| Compound | System | Method | Remark | Out-of-plane polarization in the film's middle as a share of the bulk's [%] |
|---|---|---|---|---|
| (0001)-oriented wurtzite Al<sub>0.67</sub>Sc<sub>0.33</sub>N between shorted (111)-oriented platinum electrodes | 8 cation planes thick, ordered alloy with zigzag chains of the rarer cation, fcc Pt strained to fit the film, abrupt single-domain model, with Ga in place of all the outermost cations at its top interface, polarized toward the top interface | r2SCAN+rVV10 | not checked against measurements | 101 |
| short-circuited Mo(110)/Pca2_1-Hf<sub>0.5</sub>Zr<sub>0.5</sub>O<sub>2</sub>(001)/Mo(110) heterostructure | 8-cation-plane ordered-alloy film, bcc Mo electrodes strained to the film's in-plane lattice, abrupt monodomain model, P referenced to cubic fluorite, top electrode's interfacial plane replaced by Nb, polarization directed away from the top interface | r2SCAN+rVV10 | not checked against measurements | 108 |